Computed values

lonsdaleite Si, +1.6% uniaxial strain along [0001] by PBEsol -> CBM effective mass 0.27 mₑ; vs experimental value: unstrained Si (phase not stated): electron mass 0.19 m_e (light electrons (smaller of two masses))
ordered ZnS0.625Se0.375 (No. 156), -2% biaxial strain in the (0001) plane by PBEsol -> CBM effective mass 0.14 mₑ
Sr3ZrHfTiO9 (Amm2), at 5 GPa by LDA -> CBM effective mass 0.61 mₑ
HfZrNi2Sn2 (No. 160), +2% uniaxial strain along [0001] by SCAN -> CBM effective mass 0.54 mₑ
Sc2PCl2Br (No. 10) by PBE+D3(BJ) -> CBM effective mass 2.99 mₑ
TlMnF3 (No. 221) by LDA -> CBM effective mass 0.48 mₑ
cotunnite (PbCl2) (Pnma), +4.5% biaxial strain in the (001) plane, other dimensions held by r²SCAN (remark: doubtful) -> CBM effective mass 0.87 mₑ
anti-Ruddlesden–Popper Ba4As2O (I4/mmm) by GLLB-SC -> CBM effective mass 0.31 mₑ
spinel Na2WO4, -4.5% uniaxial strain along [111] by PBEsol -> CBM effective mass 0.52 mₑ
Pb3GeTe4 (No. 8), at 3 GPa by GLLB-SC -> CBM effective mass 0.29 mₑ
ZnSiO3 (No. 44) by PBEsol+D3 -> CBM effective mass 0.34 mₑ
GaB3N2P2 (No. 25), at 8 GPa by optB86b-vdW -> CBM effective mass 0.42 mₑ
NaSb2NbO6 (P4mm), at 1 GPa by PBE+D3(BJ) -> CBM effective mass 0.57 mₑ
YPaO4 (No. 141) by r²SCAN+D3(BJ) -> CBM effective mass 2.07 mₑ
delafossite ScAgO2 (R-3m) by PBE -> CBM effective mass 0.56 mₑ
w-BN, +3% uniaxial strain along [0001], other dimensions held by PBEsol -> CBM effective mass 0.41 mₑ